First-principles data

rVV10 gives rhombohedral GeSb2Se4 (R3m) an average volume per atom of 27.2 Å^3/atom.